DFT results

free-standing (011) slab of polar orthorhombic (Pca21) Hf0.5Zr0.5O2 with 8 cation layers, polar axis c, Hf and Zr in alternate planes, with 2 × (OH⁻ added on the positive face and H⁺ added on the negative face) per 37 Å² cell
functional: r2SCAN+rVV10
remark: not checked against measurements; includes the effect of the field from its faces' net charge; rough, as the bare film leaves this phase
ΔE per surface charge pair added by H2O uptake, vs. the bare slab (negative if favorable): -1.133 eV

freestanding HfO2 membrane with (100) faces and 8 cation layers, derived from the tetragonal P42/nmc polymorph, indexed on a 3.6 × 3.6 × 5.2 Å cell, with 3 HCl taken up on each face per 37 Å² cell
functional: one-shot HSE06 on r2SCAN+rVV10 orbitals and geometries
remark: not checked against measurements; rough, as the bare film leaves this phase
E_ads per HCl on the clean slab (negative if exothermic): -1.089 eV